DFT results

a tunnelling model on HSE06 + SOC gives In for Si in plane 4 (site 1, with 4 Si as neighbours) at a contact of amorphous Ti0.33Si0.67 on Si, sample 2 a log10 of the contact resistivity in Ω cm² of -9.23. a tunnelling model on HSE06 + SOC predicts that the Ga-for-Si substitution in layer 2 of a-Ti0.50Si0.50/Si interface sample 14 (site 3, NN: 2 Ti + 4 Si) has a log10 of the contact resistivity in Ω cm² of -8.59. a tunnelling model on HSE06 + SOC predicts that the Sn_Ge substitutional defect with 1 Ti, 2 Ge and 1 Si nearest neighbors at site 3 in plane 1 of Si0.5Ge0.5/a-Ti0.33(Si,Ge)0.67 interface sample 2 has a log10 of the contact resistivity in Ω cm² of -8.49. a tunnelling model on HSE06 + SOC gives Ga substituting for Ge in an amorphous Ti0.50(Si,Ge)0.50 contact film on Si0.5Ge0.5 (sample 3, site 13, 8 Ti and 1 Si neighbors) a log10 of the contact resistivity in Ω cm² of -8.79. a tunnelling model on HSE06 + SOC predicts that the P-doped a-Ti0.50(Si,Ge)0.50/Si0.5Ge0.5 contact (wide sample 10, dopant on Si site 1 in plane 3, coordination: 1 Ge + 3 Si) has a log10 of the contact resistivity in Ω cm² of -9.03. a tunnelling model on HSE06 + SOC predicts that the S-for-Si substitution in layer 1 of a-Ti0.50Si0.50/Si interface sample 13 (site 2, NN: 2 Ti + 3 Si) has a log10 of the contact resistivity in Ω cm² of -9.28.